Calculated properties

* silanol-terminated α-quartz SiO$_{2}$(0001) slab (geminal SiOH: 9.7 nm⁻²), surface O atom (bonded to Si, and to In of the adsorbate; accepting an H bond from O; level with the adsorbate-free surface's top heavy atom) beside the adsorbed product of the step O-H* + InMe3 → O-InMe2* + CH4, adsorbate coverage of 0.70 per nm²: r²SCAN+rVV10 (remark: the product may have lower forms) bonded O–Si distance 1.60 Å, oxygen–indium bond distance to the adsorbate 2.12 Å, H···A hydrogen-bond length (accepted from O) 1.60 Å